DFT results

Q: What does LAK ΔSCF on r²SCAN geometries give for an O atom (neighbours In at 2.17 Å (which has 6 O), In at 2.19 Å (5 O), In at 2.25 Å (5 O), In at 2.41 Å (6 O); 1.79 Å from the defect) at an O vacancy (charge +2; the missing O was bonded to 4 In; nearest metals In at 2.1 Å, In at 2.2 Å, In at 2.3 Å, In at 2.3 Å and In at 3.4 Å) in amorphous In-Zn oxide (In:Zn = 5:1) (remark: not checked against measurements; a learned potential made the glass; includes a lasting rearrangement of the glass; without the cell's charged background, about 0.2 eV higher per unit of positive charge)?
A: The core-level O 1s binding-energy shift (relative to its element's mean in the defect-free film) is 0.45 eV.

Q: What does r²SCAN+rVV10 give for monoclinic (P21/c) HfO2 with Dy on 18.8% of the cation sites and compensating vacancies on 4.69% of the O sites (stress-free, one quasi-random Hf26Dy6O61 cell)?
A: The effective coordination number of Dy is 6.6, the mean bond length of Dy is 2.287 Å, the effective coordination number of Hf is 6.4, the mean bond length of Hf is 2.116 Å, the effective coordination number of O is 3.3 and the mean bond length of O is 2.138 Å.

Q: What does r2SCAN give for H_O (one H on an O site) in amorphous In-Ga-Zn oxide with In:Ga:Zn = 4:1:1 (charge -1, with H bonded to Zn at 1.68 Å, In at 1.87 Å, and 2.56 Å from the nearest O) (remark: a learned potential made the glass; this method's wavenumbers just missed their lab check)?
A: The highest harmonic wavenumber of H is 1712 cm-1 and the Bader charge of H is -0.46 e.

Task: estimate the RPBE ΔSCF on r²SCAN+rVV10 geometries result for an O atom (bonded to C, and to Si of the surface) of intact adsorbed acetone on bare CoSi₂(111) slab whose topmost trilayer is Si–Co–Si (coverage 0.91 per nm²) (remark: not checked against measurements; a bond of the surface opens).
Answer: core-level O 1s binding-energy shift (relative to O bonded to C in gaseous acetone, after adding the adsorbate-free surface's work function) -2.02 eV

Task: estimate the LAK on r²SCAN geometries result for a Ga atom (bonded to 4 O; 3.46 Å from the defect) at an O vacancy (charge +2; the missing O was bonded to 1 In, 2 Ga and 1 Zn; nearest metals Ga at 1.9 Å, Ga at 2.2 Å, Zn at 2.3 Å, In at 2.7 Å and Ga at 3.0 Å) in amorphous In-Ga-Zn oxide (In:Ga:Zn = 2:3:1) (remark: such values missed their lab check; a learned potential made the glass).
Answer: quadrupole coupling C_Q of ⁷¹Ga -11.1 MHz

Q: What does r²SCAN+rVV10 give for calcium- and niobium-codoped wurtzite GaN, with 4.17% and 2.08% of cation sites occupied, respectively (stress-free, one quasi-random Ga45Ca2NbN48 cell, uniform polarization reversal through the layered hexagonal structure)?
A: The volume per cation site (at the transition state) is 22.61 Å³, the c/a ratio (at the transition state) is 1.404 and the calculated band gap (at the transition state) is 1.81 eV.

Q: What does r²SCAN-D4//ωB97X-D3(BJ) give for an intermediate of the gas-phase ligand exchange Rh(CH2CHCH2)3 + AlH(CH3)2 → RhH(CH2CHCH2)2 + Al(CH2CHCH2)(CH3)2 (singlet, with both the old and the new bonds) (remark: not checked against measurements)?
A: The enthalpy at 298 K relative to the separated reactants is -98.5 kJ/mol.

Task: estimate the CCSD(T)//ωB97X-D3(BJ) result for the gas-phase dissociative electron attachment e⁻ + CuCl → Cu + Cl⁻ (remark: not checked against measurements).
Answer: thermochemical threshold energy at 0 K 0.22 eV

Q: What does RPBE//r²SCAN+rVV10 give for the reaction O(surface) + F2(g) → 2 F(surface) + 1/2 O2(g) on fluorinated bixbyite In2O3(111), with 3.4 bridging F per nm², after replacing 2.3 O per nm² by 2 F each (1.78 nm² cell) (remark: not checked against measurements; a rebuilt layer, which a real surface needn't reach)?
A: The mean reaction energy (from zero up to this coverage) is -3.89 eV.

Q: What does HSE06 on r²SCAN geometries give for an O atom (of a hydroxyl; neighbours Zn at 1.96 Å (which has 5 O), In at 2.12 Å (4 O); H at 0.967 Å; 0.97 Å from the defect) at interstitial H (charge -1; as a hydroxyl; nearest metals Zn at 2.4 Å, Ga at 2.5 Å, In at 2.5 Å, In at 2.8 Å and Ga at 3.2 Å) in a-InGaZnO₄ at a low density of 5.53 g/cm³ (remark: such values missed their lab check; a learned potential made the glass; metals trap two of the electrons, and in HSE06 such forms are almost never as stable as charge +1; includes a lasting rearrangement of the glass)?
A: The quadrupole coupling C_Q of ¹⁷O is -6.27 MHz and the field-gradient asymmetry η is 0.73.

Task: estimate the PBE0-D3(BJ)//ωB97X-D3(BJ) result for the gas-phase dissociation SiMeCl → SiCl + CH3 (remark: not checked against measurements).
Answer: bond dissociation energy at 0 K 3.04 eV

Task: estimate the r²SCAN-D4//ωB97X-D3(BJ) result for gaseous SnMe(OH)3 (name: trihydroxo(methyl)tin) (remark: not checked against measurements).
Answer: vertical ionization energy 9.95 eV, adiabatic ionization energy 9.62 eV, adiabatic electron affinity 0.59 eV and anion vertical detachment energy 1.96 eV

Q: What does binary-encounter-Bethe (BEB) theory on Hartree-Fock orbitals with an ωB97M-V threshold give for gaseous AlCl3(PMe3) (name: trichloro(trimethylphosphine)aluminium) (remark: not checked against measurements)?
A: The peak total electron-impact ionization cross section is 23.2 Å² and the electron energy at the peak of the ionization cross section is 70 eV.

Task: estimate the r²SCAN+rVV10 result for a polar o-phase (Pca21) Hf₀.₅Zr₀.₅O₂ (011) film with 4 layers of metal ions and vacuum on both sides (polar axis c, Hf and Zr in alternate planes, with 1 × (OH⁻ added on the positive face and H⁺ added on the negative face) per 37 Å² cell) (remark: not checked against measurements).
Answer: surface stress along the cell's 5.25 Å edge (positive if tensile) -0.77 N/m, surface stress perpendicular to the cell's 5.25 Å edge (positive if tensile) 3.40 N/m and magnitude of the shear surface stress along the cell's 5.25 Å edge 0.08 N/m

Q: What does r²SCAN + transition-state theory with r²SCAN vibrations give for Mo₃Al₈ [#12] (stoichiometric crystal, cell with β = 101°) (remark: this method missed its lab check on diffusion in compounds; a lower path may exist)?
A: The Arrhenius activation energy at 300 °C of the net-transport (not tracer) diffusivity of Al (along c) is 3.29 eV, the log10 of the net-transport (not tracer) diffusivity of Al in cm²/s at 100 °C (along c) is -46.5, the log10 of the net-transport (not tracer) diffusivity of Al in cm²/s at 300 °C (along c) is -31.0, the log10 of the net-transport (not tracer) diffusivity of Al in cm²/s at 400 °C (along c) is -26.7, the prefactor of the net-transport (not tracer) diffusivity of Al (along c) is 0.008 cm²/s and the activation volume of the net-transport (not tracer) diffusivity of Al (along c) is 0.85 atomic volumes.

Task: estimate the harmonic transition-state theory on RPBE//rev-vdW-DF2 result for the dissociation step N₂(a) → 2 N(a) over Rh(111) with an adlayer of 4.0 NH per nm² (1.01 nm² cell).
Answer: log10 of the forward rate constant in s⁻¹ (200 °C) -16.7, log10 of the forward rate constant in s⁻¹ (300 °C) -11.7, log10 of the forward rate constant in s⁻¹ (400 °C) -8.1, log10 of the backward rate constant in s⁻¹ (300 °C, per site at unit coverages) -8.8 and log10 of the reaction probability per collision from the gas (300 °C, if the layer doesn't block it) -26.6

Q: What does RPBE + Boltzmann transport with electron-phonon scattering give for L10 CuAu [P4/mmm] (remark: the same calculation in r2SCAN missed its lab check; the lattice has imaginary phonons at 295 K in one or more functionals)?
A: The phonon-limited resistivity at 295 K (along a) is 3.30 μΩ cm, the phonon-limited resistivity at 295 K (along c) is 3.56 μΩ cm, the phonon-limited resistivity at 295 K (from the conductivity's mean over directions) is 3.39 μΩ cm and the electron mean free path at 295 K, as ρλ over the phonon-limited resistivity is 24.6 nm.

Task: estimate the B2GP-PLYP-D3(BJ)//ωB97X-D3(BJ) result for the dissociation of MoH(CO)₃ into Mo(CO)₃ and H in the gas phase (remark: not checked against measurements).
Answer: bond dissociation energy at 0 K 1.51 eV

Task: estimate the PBEsol result for layered hexagonal (held flat) AlN with Zn on 18.8% of the cation sites and compensating vacancies on 6.25% of the N sites (stress-free, one quasi-random Al39Zn9N45 cell) (remark: the same calculation in HSE06 missed its lab check).
Answer: calculated band gap (counting any defect levels) 0.57 eV

Q: What does r²SCAN+rVV10 give for S on Se's site in wurtzite CdSe [P63mc]?
A: The Bader charge of the S atom (defect charge 0) is -0.93 e.

Task: estimate the PW6B95-D3(BJ)//ωB97X-D3(BJ) result for the gas-phase ligand exchange Pt(MeCp)(CH3)3 + BH3 → PtH(MeCp)(CH3)2 + BH2CH3 (remark: not checked against measurements).
Answer: reaction enthalpy at 298 K -70.0 kJ/mol

Q: What does r2SCAN give for an O atom (bonded to 3 Ga at 1.84 to 1.95 Å) in amorphous Ga-Zn oxide (Ga:Zn = 5:1) (defect-free, quenched sample 1) (remark: such values missed their lab check; a learned potential made the glass)?
A: The quadrupole coupling C_Q of ¹⁷O is 5.25 MHz and the field-gradient asymmetry η is 0.86.

Q: What does harmonic transition-state theory on RPBE//rev-vdW-DF2 give for cyclo[C(CH₂CH₃)(SiCl₃)CHCHCHCH](ads) → cyclo[C(CH₂CH₃)(SiCl₂)CHCHCHCH](ads) + Cl(ads) on the Ni-terminated (100) surface of δ-Ni₂Si, indexed with b < a < c?
A: The log10 of the forward rate constant in s⁻¹ (200 °C) is 0.9, the log10 of the forward rate constant in s⁻¹ (300 °C) is 2.8, the log10 of the forward rate constant in s⁻¹ (400 °C) is 4.2, the log10 of the backward rate constant in s⁻¹ (300 °C, per site at unit coverages) is -4.8 and the log10 of the reaction probability per collision from the gas (300 °C) is -13.5.

Task: estimate the r²SCAN+rVV10 result for Pb-doped monoclinic HfO₂ (P21/c) with Pb on 3.12% of cation sites and charge-compensating vacancies on 1.56% of O sites (stress-free, one quasi-random Hf31PbO63 cell).
Answer: mean Born effective charge of Pb 3.34 e, mean Born effective charge of Hf 5.15 e and mean Born effective charge of O -2.59 e